{"formula": "initial complex of TaH(CH3)3Cl with AlH3 on the gas-phase ligand-exchange pathway to TaH2(CH3)3 + AlH2Cl", "case": "singlet", "xc": "ωB97X-D3(BJ)", "Al-Cl distance (bond that the reaction forms) [Å]": 4.02, "Al-Cl Mayer bond order (bond that the reaction forms)": 0.00}
{"formula": "reactant complex of the gas-phase ligand exchange NiH(tmeda)Cl + AlH3 → NiH2(tmeda) + AlH2Cl", "case": "triplet; tmeda: tetramethylethylenediamine", "xc": "ωB97X-D3(BJ)", "Al-Cl distance (bond that the reaction forms) [Å]": 4.25, "Al-Cl Mayer bond order (bond that the reaction forms)": 0.02}